When the reaction N-SiH2(SiH3)* + NH3 → N-SiH2(NH2)* + SiH4 (co-reactant's ligand exchange; following N-H* + Si3H8 → N-SiH2(SiH3)* + SiH4; the grafted Si is bonded to one NH of the surface) on β-Si3N4(0001) with respective NH2 and NH surface densities of 6.0 and 6.0 nm⁻² (A_cell = 1.50 nm²) is calculated with r2SCAN+rVV10, the post-reaction bond distance R(Si-N) of the newly formed bond is 1.72 Å.
When the reaction Si2H6(g) → SiH3* + SiH3* (dissociative adsorption; SiH3 goes to the N atom and SiH3 to the Al atom) at two bonded surface atoms (bare Al and bare N) on clean AlN(11-20) surface (A_cell = 1.07 nm²) is calculated with r2SCAN+rVV10, the post-reaction bond distance R(Si-N) of the newly formed bond is 1.71 Å and the post-reaction bond distance R(Si-Al) of the newly formed bond is 2.53 Å.